Simulation summary

Cu at the Al(111)/TiN(111) coincidence interface with Ti-terminated TiN, interfacial solute density of one atom per 0.90 nm², 13:12 surface cells in coincidence at 16.1°, TiN side strained by -1.7% and -1.7% | r2SCAN (remark: not checked against measurements; an idealized interface, with no sites tried inside the TiN; the fracture surfaces are metastable; a lower, rearranged form isn't counted; the conductor would break within itself first) | surface segregation energy E_seg^surf relative to substitution in bulk Al, solute on the TiN fracture surface (negative if bound): 0.38 eV